First-principles data

La$_2$SiO$_5$ (P2$_1$/c, monoclinic), p-type transport; r2SCAN + SOC; peak thermoelectric power factor per relaxation time at room temperature: 4.6 ×10¹⁰ W/(m K² s); peak thermoelectric power factor per relaxation time at 600 K: 6.7 ×10¹⁰ W/(m K² s); peak thermoelectric power factor per relaxation time at 900 K: 7.5 ×10¹⁰ W/(m K² s)